According to r²SCAN, NaPrP2S6 (P21/c) has an average Bader charge of Na of 0.89 e, an average Bader charge of Pr of 2.01 e, an average Bader charge of P of 1.39 e and an average Bader charge of S of -0.95 e.
At the r²SCAN+U level, MgNi2O4 (I41/amd) shows a dE_g/dP of 0.0 meV/GPa, a calculated dE_g/d ln V of 0.00 eV, a calculated direct band gap deformation potential ∂E_g,dir/∂ln V of -0.05 eV, a volume scaling exponent of the magnetic moment of 0.98 and an inverse volume compressibility of 168 GPa.
At the r²SCAN level, TlMnRuO6 (P312) shows an atomic volume of 12 Å³ per atom.
At the r²SCAN level, LiCa3RuO6 (R-3c) shows a conduction-band effective mass parallel to the ab plane of 4.7 m0 and a c-axis electron effective mass of 5.0 m0.
According to HSE06, Li8CeSe6 (R-3) has a calculated smallest direct gap of 2.22 eV, a calculated energy gap including spin-orbit interaction of 1.87 eV and a calculated lowest direct energy gap with spin–orbit effects of 2.00 eV.
At the r²SCAN level, Ti5GaGe3 (P63/mcm) shows a main component V_zz of the EFG tensor at Ge of -5.67 ×10²¹ V/m², a η_Q(Ge) of 0.88, an unsigned quadrupole coupling constant (QCC) of Ge of 26.9 MHz, a highest nuclear quadrupole resonance frequency of germanium of 4.18 MHz, a main component V_zz of the EFG tensor at Ga of 2.37 ×10²¹ V/m² and a η_Q(Ga) of 0.00.
According to r²SCAN, Sr5Rh2Zn5 (C2/m) has a lightness (L*) of 78, a CIELAB red-green coordinate a* of 0.00, a CIE 1976 b* coordinate of 1 and a chroma C* of 2.
According to r²SCAN+U, EuRu2As2 (I4/mmm) has a site-averaged Eu spin moment (incl. induced contributions) of 6.99 μB.
According to r²SCAN+rVV10, C15H14O5 (P21) has a convex hull distance ΔE_hull of 266 meV per atom, an atomisation energy per atom of 5.03 eV/atom and a ρ_calc of 1.38 g cm⁻³.
At the r²SCAN level, CaMg2Au2Ga2 (R-3m) shows a real permittivity ε′ at 633 nm of -7.8 and an imaginary part of the dielectric function at 633 nm of 6.7.
According to r²SCAN, Pt2TiSn (Cmcm) has a Pt 5d partial density of states at the Fermi level per eV per Pt atom of 0.23, a Ti 3d partial density of states at the Fermi level per eV per Ti atom of 0.86, a Sn 5s partial density of states at the Fermi level per eV per Sn atom of 0.059 and a Sn 5p partial density of states at the Fermi level per eV per Sn atom of 0.27.
According to HSE06, SrNiF5 (P21/c) has a calculated smallest direct gap of 3.97 eV.
At the HSE06 level, KLi2Bi (Pmmn) shows a calculated band gap of 0.8 eV.
At the r²SCAN level, Zr2Ti3Ni2 (C2/m) shows an electronic density of states at the Fermi level N(E_F) of 0.88 per eV per atom.
According to r²SCAN, NdIr2Ge2 (P4/nmm) has a 450 nm reflectance of 42 %, a 550 nm reflectance of 50 %, a 633 nm reflectance of 52 % and a 650 nm reflectance of 52 %.
At the r²SCAN level, CaMg8Ag4 (I4/mmm) shows an average Bader charge of Ca of 1.34 e, an average Bader charge of Mg of 1.14 e and an average Bader charge of Ag of -2.62 e.